Computed values

A substitutionally disordered alloy of Ti0.762Ge0.238O2 (P4_2/mnm) was studied in DFT-r2SCAN, where its volume per atom equals 10.2 Å3/atom.